Simulation summary

Within HSE06, Fe3O2F5 (P21/c, no. 14) is found to have a net magnetic moment of 0.0 μB/atom.

AgSe2 (Pnnm, no. 58) (spin-restricted) was studied in r2SCAN+rVV10, where its formation energy equals -0.1 eV/atom.

Within r2SCAN, SnPO3Cl3 (P-1) is found to have a formation energy of -1.7 eV/atom.

C69N4 (R3, no. 146) was studied in r2SCAN+rVV10, where its density equals 2.31 g/cm³, its energy above competing phases equals 51 meV/atom and its cohesive energy equals 7.50 eV/atom.